DFT results

With r²SCAN+rVV10, we obtain for the reaction Mg-O-H* + TiCl4 → Mg-O-TiCl3* + HCl (next cycle's ligand exchange; following O-H* + MgCp2 → O-Mg(C5H5)* + CpH and then O-Mg(C5H5)* + H2O → O-Mg(OH)* + CpH; the grafted Mg is bonded to two O and one OH of the surface) on α-cristobalite SiO2(101) at a hydroxyl coverage of 4.9 nm⁻² (one OH per silanol Si) (calculated in a cell of 1.63 square nanometers) (remark: the reference surface relaxed to a lower form; the starting fragment isn't quite the equation's) a length of the newly formed Ti–O bond in the product of 1.68 Å.